Simulation summary

According to r2SCAN+SOC, Zn₃Sr (space group R-3m) has a calculated band-gap energy of 0.00 eV.
According to r2SCAN meta-GGA, the neutral point defect Nᵢ in InZr₂Mg (space group I4/mmm) (32-atom cell) has a maximum change in position of a host atom of 0.151 Å.
At the PET-MAD-S 1.6+D3(BJ) (machine-learned potential) level, the neutral point defect Heᵢ in LuYS₃ (space group Cmcm) (30-atom cell, from the pure elements) shows an energy of formation of 1.42 eV.
At the DFT (PBEsol) level, the (110) surface of Pd₃Ca₂ (space group Cmce) (9.4 Å film) shows a calculated band-gap energy of 0.00 eV.
At the PBEsol+DMFT level, BaNi2P2O8 (space group R-3) (remark: not the ground state) shows a maximum long-time d-shell magnetic moment in the paramagnetic phase of 1.872 Bohr magnetons and a largest instantaneous d-electron local moment of 1.906 Bohr magnetons.
At the r2SCAN meta-GGA level, the neutral point defect V_Ni (site 4 of 4) in Ni₉PdPt₂ (space group P4/mmm) (48-atom cell, from the pure elements) shows an energy of formation of 1.22 eV.
According to r2SCAN+D3(BJ)-ATM, the (001) surface of RbSbO2 (space group C2/c) (7.0 Å film) has an ionization potential (IP) of 4.51 eV.
According to GAM, the (100) surface of NbVO₄ (space group Cmm2) (9.9 Å film) has a magnetic moment per atom of 0.26 Bohr magnetons per atom.
At the HSE12 level, an isolated sheet of Hf₃SSe₂Te₃ shows an ionization potential (IP) of 4.89 eV.
According to r2SCAN+D3(BJ), the point defect S_I (site 2 of 8) in 8H-cadmium(II) iodide (space group P3m1) (1 in 24) has an a-axis length of 4.249 Å, a c of 27.55 Å, an average bond length at the dopant site (3 nearest neighbors) of 2.627 Å and a ΔV_atom/V_atom of -0.827 %.
At the DFT (PBEsol) level, the (100) surface of Mo₂TaSi₆ (space group C2/m) (17.8 Å film) shows an E_vac − EF of 4.87 eV.
At the DFT (PBEsol) level, the point defect Nb_V in Al₄VO₇ (space group Cmcm) (1 in 4) shows a total spin moment per cell of 11.97 Bohr magnetons and a largest single-site spin moment (m_max) of 2.285 Bohr magnetons.